DFT results

r2SCAN gives InZn2Au2 (#139) a mean Bader charge on gold atoms of -0.79 e, a mean Bader charge on zinc atoms of 0.43 e and a mean Bader charge on indium atoms of 0.73 e.
r2SCAN+rVV10 gives K2ThI6 (P-31m) a convex hull distance ΔE_hull of 38 meV atom⁻¹, a cohesive energy of the solid of 3.40 eV per atom, a theoretical density of 4.13 g/cm³ and a heat of formation with spin-orbit effects included of -1.507 eV per atom.
r2SCAN predicts that Al3AuTa2 (#194) has a CIELAB lightness L* of 78, a CIELAB a* of -1, a CIELAB b* of 2 and a colour coordinate C* (CIELAB) of 2.
r2SCAN gives Rh3La7 (#186) a rigidity modulus of 12.5 GPa, a Young's modulus of elasticity of 34.2 GPa, a Poisson's ratio (μ) of 0.37, a theoretical density of 7.24 g/cm³, a bulk modulus of elasticity of 45.4 GPa and an A^U of 0.30.
r2SCAN predicts that Al2ZnPt (#63) has a Fermi-level density of states g(EF) in the presence of SOC of 0.22 per eV per atom and a SOC-corrected cohesive energy of 4.04 eV per atom.
r2SCAN predicts that glaserite-type V2ErK3O8 (#164) has an E_form of -2.82 eV per atom.
r2SCAN+rVV10 gives LuNaFr2Br6 (#225) an E_form of -2.06 eV per atom.
r2SCAN+U gives NpK6O6 (#148) a mean Bader charge on potassium atoms of 0.81 e, a mean Bader charge on neptunium atoms of 2.74 e and a mean Bader charge on oxygen atoms of -1.27 e.
r2SCAN with spin–orbit coupling gives SnSbF5 (#57) a bandgap (r2SCAN, SOC included) of 4.54 eV.
r2SCAN gives Au6ZrMg5 (#71) an ε2 at 3 eV excluding the intraband (Drude) term of 7.9 and an ε2 at 5 eV excluding the intraband (Drude) term of 4.2.
r2SCAN+rVV10 gives TlK4Cl5 (#71) a principal component of the electric field gradient at the thallium site of -2.95 ×10²¹ V/m² and an asymmetry parameter of the electric field gradient at Tl of 0.58.
r2SCAN+rVV10 gives BiSb3Te6 (Cm) an electron effective mass along the b axis of 0.12 mₑ, an electron effective mass at 4° from the normal to the ab plane of 0.15 mₑ and a me* (4° from [100]) of 0.43 mₑ.
r2SCAN predicts that SmRuGe (Pnma) has a stiffness coefficient c11 of 194 GPa, a stiffness coefficient c12 of 80.1 GPa, a stiffness coefficient c13 of 96.3 GPa, a stiffness coefficient c22 of 200 GPa, a stiffness coefficient c23 of 104 GPa and a stiffness coefficient c33 of 164 GPa.
r2SCAN+rVV10 gives LiRb2SbBr6 (#225) an electron effective mass mn* (density of states) of 1.4 mₑ, an effective density of states for electrons at room temperature of 4.3e+19 cm⁻³, an energy offset of the second conduction band from the first of 0.94 eV, a mh of 1.1 mₑ, a hole density-of-states effective mass of 3.7 mₑ and an effective DOS Nv (T = 300 K) of 1.8e+20 cm⁻³.
r2SCAN predicts that AgRhLa2 (#11) (remark: metallic, and in good metals electrons carry most of the heat) has a K/G of 5.09, a longitudinal sound velocity of 2.93 km/s, a transverse speed of sound of 1.15 km/s, an average sound velocity of 1.31 km/s, a TD of 130 K and a κ_min of 0.33 W m-1 K-1.
r2SCAN gives SnBiF7 (#14) a principal component of the electric field gradient at the bismuth site of -11.9 ×10²¹ V/m², an asymmetry parameter of the electric field gradient at Bi of 0.68, an absolute value of eQV_zz/h at the bismuth nucleus of 122 MHz, a highest Bi NQR frequency of 19.5 MHz, a principal component of the electric field gradient at the tin site of -1.22 ×10²¹ V/m² and an asymmetry parameter of the electric field gradient at Sn of 0.59.